DFT results

- SiH3Cl* → SiH3* + Cl* on I-precovered, Si-terminated NbSi2(10-12) (5.2 I/nm²), supercell area of 1.53 nm²: harmonic transition-state theory on RPBE//rev-vdW-DF2 (remark: the saddle has no imaginary mode on a rigid slab; the surface itself rearranges; the layer rearranges into a higher form than its reference, and a lower one may exist) log10 of the probability of reaction per impinging gas molecule at 300 °C, provided the layer does not block it -12.1
- elementary step MoCl5* → MoCl4* + Cl* on Cl-covered Mo(321) with 7.2 preadsorbed Cl atoms per nm², supercell area of 1.11 nm²: harmonic transition-state theory on RPBE//rev-vdW-DF2 (remark: the barrier may be too high, as the path starts above the reactants' lowest state; the layer rearranges into a higher form than its reference, and a lower one may exist; any barrier to entering the layer is left out; no saddle was found on the path) log10 of the probability of reaction per impinging gas molecule at 300 °C, provided the layer does not block it -15.8
- the reaction Rh(EtCp)(CO)2* → Rh(CO)2* + (EtCp)* on Rh(111) precovered with 7.6 CO per nm², 1.57 nm² cell: harmonic transition-state theory on rev-vdW-DF2 (remark: this method missed its lab check on clean surfaces' barriers; any barrier to entering the layer is left out; only an estimate, as no saddle converged; may be too fast, as any rise to the separated fragments isn't counted) log10 of the probability of reaction per impinging gas molecule at 300 °C, provided the layer does not block it -4.5
- Ru(dmpd)2(ads) → Ru(CH3C(CH)CHC(CH2)CH3)(dmpd)(ads) + H(ads) on Ru(0001) bearing 7.5 CO per square nanometre, 1.59 nm² cell, dmpd: 2,4-dimethylpentadienyl: harmonic transition-state theory on r²SCAN+rVV10//rev-vdW-DF2 (remark: the same calculation in rev-vdW-DF2 missed its lab check on clean surfaces' barriers; any barrier to entering the layer is left out; may be too fast, as any rise to the separated fragments isn't counted) log10 of the probability of reaction per impinging gas molecule at 300 °C, provided the layer does not block it 0.0
- reaction Cu(P(CH3)3)(acac)* → Cu(CH3C(O)CHC(CH2)O)(P(CH3)3)* + H* on Al-terminated θ-CuAl2(001) precovered with 2.7 CH3CH(CH2)CH3 per nm², 1.83 nm² cell, acac: acetylacetonate: harmonic transition-state theory on RPBE//rev-vdW-DF2 (remark: the surface itself rearranges; the layer rearranges into a higher form than its reference, and a lower one may exist; the search may have missed a lower arrangement of the layer; may be too fast, as any rise to the separated fragments isn't counted) log10 of the probability of reaction per impinging gas molecule at 300 °C, provided the layer does not block it -22.0
- reaction Rh(CH2CHCH2)(CO)2* → Rh(CO)2* + CH2CHCH2* on Si-terminated MnP-type RhSi(011) (axes b < a < c) precovered with 12.6 H per nm², supercell area of 1.58 nm²: harmonic transition-state theory on rev-vdW-DF2 (remark: this method missed its lab check on clean surfaces' barriers; the surface itself rearranges; the layer rearranges into a higher form than its reference, and a lower one may exist; only an estimate, as no saddle converged; may be too fast, as any rise to the separated fragments isn't counted) log10 of the probability of reaction per impinging gas molecule at 300 °C, provided the layer does not block it 0.0
- reaction Al(CH3)3* → Al(CH3)2* + CH3* on Al-terminated RuAl(100) precovered with 2.5 Me-amd per nm², 1.61 nm² cell, Me-amd: N,N'-dimethylacetamidinate: harmonic transition-state theory on rev-vdW-DF2 (remark: this method missed its lab check on clean surfaces' barriers; the layer rearranges into a higher form than its reference, and a lower one may exist; any barrier to entering the layer is left out) log10 of the probability of reaction per impinging gas molecule at 300 °C, provided the layer does not block it -6.7
- the reaction Ir(MeCp)(chd)* → Ir(chd)* + (MeCp)* on Ir(111) precovered with 5.6 CO per nm², 1.61 nm² cell, chd: 1,3-cyclohexadiene: harmonic transition-state theory on optB88-vdW//rev-vdW-DF2 (remark: the same calculation in rev-vdW-DF2 missed its lab check on clean surfaces' barriers; any barrier to entering the layer is left out; DFT didn't follow the whole path) log10 of the probability of reaction per impinging gas molecule at 300 °C, provided the layer does not block it -1.8
- Cl transfer to the surface (SiCl4* → SiCl3* + Cl*) on the Si-terminated (112) slab of tetragonal MoSi2 with a preadsorbed F layer of 14.5 atoms nm⁻², supercell area of 1.24 nm²: harmonic transition-state theory on rev-vdW-DF2 (remark: this method missed its lab check on clean surfaces' barriers; the layer has a lower arrangement that the search missed; the saddle has no imaginary mode on a rigid slab; the surface itself rearranges; may include a further rebuilding of the surface; the saddle is mainly another motion than the bond's breaking; may be too fast, as any rise to the separated fragments isn't counted) log10 of the probability of reaction per impinging gas molecule at 300 °C, provided the layer does not block it -29.3
- Ta(CH3)3Cl2* → Ta(CH3)3Cl* + Cl* on Ta-precovered, Si-terminated TaSi2(10-12) (17.7 Ta/nm²), supercell area of 1.53 nm²: harmonic transition-state theory on RPBE//rev-vdW-DF2 (remark: the layer has a lower arrangement that the search missed; the barrier may be far too high, as the path may not begin at the reactant's lowest pose; the surface itself rearranges; may be too fast, as any rise to the separated fragments isn't counted) reactive sticking coefficient at 300 °C (log10) 0.0
- reaction Sc(MeCp)3* → Sc(cyclo[C(CH2)CHCHCHCH])(MeCp)2* + H* on Sc/Si-terminated ScSi(010) (axes c < a < b): harmonic transition-state theory on r²SCAN+rVV10//rev-vdW-DF2 (remark: the same calculation in rev-vdW-DF2 missed its lab check on barriers) reactive sticking coefficient at 300 °C (log10) 0.0